First-principles data

- RbIBr (C2/m): MACE-MPA-0 (machine-learned potential) bulk modulus 8 GPa
- monoclinic Ta6C5 (C2/m), +2% isotropic strain within the (001) plane: SevenNet-l3i5 (machine-learned potential) volume 12 A^3/atom
- orthorhombic Ta2O5 (Cmmm), shear strain of +1.2% between the [100] and [010] directions: DFT (r2SCAN) computed energy gap 2.7 eV [observed: unstrained Ta2O5 (orthorhombic): band gap 4.1 eV]
- rhombohedral InAlP2 (R3m), +1% isotropic strain within the (11-20) plane: DFT-PBEsol lowest zone-center optical phonon frequency (negative if imaginary) 47.15 1/cm